First-principles data

compound & symmetry & system & functional & remark & highest stable charge state [e] & lower end of the stable charge-state range [e] \\
\hline
ordered In0.75Al0.25As & P-43m & substitutional Ca impurity at the In site (Ca_In), ordered alloy & HSE06 & a further charge may be stable; not checked against measurements & 0.00 & -1 \\